Simulation summary

harmonic transition-state theory on RPBE//rev-vdW-DF2 gives the reaction Rh(EtCp)(chd)* → Rh(cyclo[C(CHCH3)CHCHCHCH])(chd)* + H* on Rh(111) precovered with 1.3 (EtCp) per nm² (1.57 nm² cell, chd: 1,3-cyclohexadiene) (remark: any barrier to entering the layer is left out; may be too fast, as any rise to the separated fragments isn't counted) a log10 of the reaction probability per collision from the gas (300 °C, if the layer doesn't block it) of -18.4.
harmonic transition-state theory on rev-vdW-DF2 gives the reaction CH3CH2I* → C2H5* + I* on Ru(0001) precovered with 1.9 (Cp) per nm² (1.59 nm² cell) (remark: this method missed its lab check on clean surfaces' barriers; any barrier to entering the layer is left out; further bonds break past the saddle) a log10 of the reaction probability per collision from the gas (300 °C, if the layer doesn't block it) of 0.0.
harmonic transition-state theory on RPBE//rev-vdW-DF2 predicts that the reaction Mo(CH2CHCH2)Cp(CO)2* → Mo(CH2CHCH2)(CO)2* + (Cp)* on Mo(110) precovered with 9.1 NH per nm² (1.75 nm² cell) (remark: the layer has a lower arrangement that the search missed; the layer rearranges into a higher form than its reference, and a lower one may exist; a lower path may have been missed; may be too fast, as any rise to the separated fragments isn't counted; DFT didn't follow the whole path) has a log10 of the reaction probability per collision from the gas (300 °C, if the layer doesn't block it) of -33.3.
harmonic transition-state theory on RPBE//rev-vdW-DF2 gives the reaction Ir(CH2CHCHCH2)(Cp)* → Ir(CH2CHCCH2)(Cp)* + H* on Ir(111) precovered with 5.6 NH per nm² (A = 1.61 nm²) (remark: the layer has a lower arrangement that the search missed; counts from the reactant's rearranged layer; the top may be too high, as its layer is in a higher form than the reactant's; the search may have missed a lower arrangement of the layer; any barrier to entering the layer is left out; may be too fast, as any rise to the separated fragments isn't counted) a log10 of the reaction probability per collision from the gas (300 °C, if the layer doesn't block it) of -20.1.
harmonic transition-state theory on RPBE//rev-vdW-DF2 predicts that the reaction Co(iPr-dad)2* → Co(iPr-dad)* + iPr-dad* on Si-terminated CoSi2(111) precovered with 6.1 H per nm² (1.49 nm² cell, iPr-dad: 1,4-diisopropyl-1,4-diazabutadiene) (remark: a structure isn't fully relaxed; any barrier to entering the layer is left out; may be too fast, as any rise to the separated fragments isn't counted) has a log10 of the reaction probability per collision from the gas (300 °C, if the layer doesn't block it) of -29.5.